Simulation summary

| Crystal | Space group | Case | Method | Remark | Result |
|---|---|---|---|---|---|
| Ta2VO6 | P42/mnm | Li substituting for V, 1 in 4 | HSE12 | not the ground state; doubtful: the cell's symmetry or starting geometry may have kept it from a lower structure | calculated widest band gap in the vicinity of the Fermi level 1.064 eV; calculated HOMO-LUMO gap 0.000 eV |
| K3NbO2S2 | Fmm2 | - | LDA | doubtful: it includes the strain energy of another functional's geometry | ΔEf -1.9 eV/atom |
| ordered Mg₀.₄Cd₀.₄Zn₀.₂Te | #8 | - | DD-RSH-CAM | - | calculated widest band gap in the vicinity of the Fermi level 2.243 eV; calculated HOMO-LUMO gap 2.243 eV |
| NbPt₂ | - | film with its surfaces parallel to the (110) planes, about 10 Å thick, with Hf for the outermost Nb | LDA | - | D(E) averaged from about 0.2 eV below to about 0.2 eV above EF 0.500 states/eV per atom |
| AsFeHLiO₅ | #2 | point defect P(O) (site 4 of 5), 1 in 20 | PBEsol | not the ground state; doubtful: the cell isn't fully relaxed | calculated HOMO-LUMO gap 0.097 eV |
| Ni₈PdPt₆ | #12 | neutral point defect Vac(Pt) (site 2 of 2), 30-atom cell, from the pure elements | PET-OMat-S (machine-learned potential) | - | formation energy E_f 1.4 eV |
| MnNi₅ | #189 | - | PBEsol | - | aggregate shear-wave velocity VS 3.149 km/s; Debye temperature from elastic constants 476.3 K |
| Hf5Te4 | I4/m | - | AM05 | - | D(E) averaged from about 0.4 eV below to about 0.4 eV above EF 0.584 states/eV per atom |
| (010)-oriented CuTe₃TiTl surface | #11 | 3.9 Å film | r2SCAN+SOC | doubtful: it includes the strain energy of another functional's geometry | specific surface energy 0.2 J m⁻² |
| Mg5LaAg4 | P4/mmm | - | MS-PBEl | - | D(E) averaged from about 0.4 eV below to about 0.4 eV above EF 0.439 states/eV per atom |
| Al₂O₅Sn | #63 | - | LDA | - | calculated widest band gap in the vicinity of the Fermi level 3.265 eV; calculated HOMO-LUMO gap 3.265 eV |
| Nb₄SiZn | #124 | neutral point defect Vac(Si), 24-atom cell | SOGGA | - | D(E) averaged from about 0.4 eV below to about 0.4 eV above EF 0.816 states/eV per atom |